Q: What does r2SCAN+rVV10 give for an unsupported (001) slab of rutile TiO2 (space group P42/mnm) containing 12 cation layers (pristine surface) (remark: not checked against measurements)?
A: The surface stress along the cell's 4.58 Å edge (positive if tensile) is 1.05 N/m, the surface stress perpendicular to the cell's 4.58 Å edge (positive if tensile) is 1.05 N/m and the magnitude of the shear surface stress along the cell's 4.58 Å edge is 0.01 N/m.